Computed values

* MgZr$_2$, (10$\bar{1}$1)-cut slab, thickness of about 14 Å, with substitution of the outermost Mg by Cd: DFT-PBEsol E$_{vac}$ − E$_F$ 4.02 eV
* W2SeTe3 in P-3m1, As substituting for Se, 1 in 8: PET-OMat-S (machine-learned potential) (remark: doubtful: it includes the strain energy of another functional's geometry) substitution energy 1.13 eV
* AgAu$_3$Sb$_4$Te$_4$ in Cm, #8: DFT-HSE06 (remark: doubtful: it relaxed to a cell whose proportions differ from the given one's by over 8%) near-Fermi-level density of states (DOS, window half-width ≈ 0.4 eV) 0.185 states/eV per atom, mixing energy relative to AgSbTe and AuSbTe in the C2/m structure 6.802 meV/atom
* Ba3FeNb2O9 in P-3m1, Hf substituting for Nb, 1 in 6: DFT-PBEsol substitution energy -1.60 eV
* rubidium monouranate (Rb$_2$UO$_4$) in I4/mmm, #139, (100) face, 4.3 Å thin film: DFT-PBEsol surface energy per unit area 0.52 J m⁻²
* MgZn$_5$S$_5$Se in P3m1, #156, Se$_{\mathrm{S}}^{×}$ (site 5 of 5), pure-element reservoirs, 48-atom supercell: DFT (LDA) (remark: doubtful: it includes the strain energy of another functional's geometry) formation energy E$_f$ 0.37 eV
* ZrRuI6 in P31m: r2SCAN+D3(BJ) a 7.195 angstrom, unit-cell edge length c 6.499 angstrom
* SrIn$_5$ in F$\bar{4}$3m, #216: MS0 near-Fermi-level density of states (DOS, window half-width ≈ 0.4 eV) 0.523 states/eV per atom
* GeAs$_2$Te$_4$ in R$\bar{3}$m, #166, W$_{\mathrm{Ge}}$, 1 of 4 replaced: MGGAC (remark: doubtful: the moment doesn't fit the electron count, so bands are partly filled on this k-mesh) net μ$_{spin}$ per cell 3.484 Bohr magnetons, maximum atom-resolved spin moment 1.951 Bohr magnetons
* ordered SnS$_{1.5}$Te$_{0.5}$ in P3m1, #156, Br$_{\mathrm{S}}$ (site 3 of 6), 1 of 18 replaced: r2SCAN+D3(BJ)+SOC near-Fermi-level density of states (DOS, window half-width ≈ 0.4 eV) 0.278 states/eV per atom
* La$_2$GeMoO$_8$ in I$\bar{4}$, #82, Vac$_{\mathrm{Mo}}^{×}$, supercell of 48 atoms: DFT-HSE06 calculated largest gap near E$_F$ 1.909 eV, calculated energy gap between occupied and unoccupied states 0.557 eV, net μ$_{spin}$ per cell 6 Bohr magnetons, maximum atom-resolved spin moment 0.990 Bohr magnetons
* FeCoNi6 in Fm-3m: PBEsol+DMFT largest lasting magnetic moment of any d shell in the paramagnetic regime 2.696 Bohr magnetons, highest instantaneous on-site magnetic moment of the d electrons 2.885 Bohr magnetons